With HSE, we obtain for vacancy-compensated Er-doped Pca2₁ HfO2, Er on 12.5% of cation sites and vacancies on 3.12% of O sites (mechanically free, single Hf28Er4O62 SQS, monodomain, long axis as 1, polarization as 3, sign of P taken from the fluorite reference) (remark: not checked against measurements) a piezoelectric constant d33 of -0.6 pm/V, a piezoelectric constant d31 of 0.3 pm/V, a piezoelectric constant d32 of -2.3 pm/V, a piezoelectric constant d15 of 2.0 pm/V, a piezoelectric constant d24 of 7.3 pm/V and a piezoelectric constant d33,f of a clamped film (along c) of -1.31 pm/V.

With transition-state theory on optB88-vdW//r2SCAN+rVV10 (no better than guessing on published processes), we obtain for the initial uptake of methoxo(methyl)bis(methylcyclopentadienyl)hafnium after the inhibitor trimethoxy(propyl)silane (100 Pa; a full layer wherever it stays) on clean Cu(111) vs. amorphous SiO2 with 4.1 OH/nm² (gas-phase precursor at a pressure of 10 Pa) (remark: r2SCAN+rVV10 missed its lab check on sticking probabilities; first steps on ideal surfaces, not a film's selectivity; one patch of a glass that a learned potential made; the limits are for a further step that takes 1 s or no time; the reference surface relaxed to a lower form; the slab has a lower form; this approach missed its lab check on selectivity; uptake on Cu(111) may be too high) a lower limit of log10 of the uptake rate on Cu(111) over that on SiO2 (150 °C) of -10.3, a lower limit of log10 of the uptake rate on Cu(111) over that on SiO2 (250 °C) of 26.8, a lower limit of log10 of the uptake rate on Cu(111) over that on SiO2 (350 °C) of 22.6, a upper limit of log10 of the uptake rate on Cu(111) over that on SiO2 (150 °C) of -2.1, a upper limit of log10 of the uptake rate on Cu(111) over that on SiO2 (250 °C) of 33.4 and a upper limit of log10 of the uptake rate on Cu(111) over that on SiO2 (350 °C) of 28.1.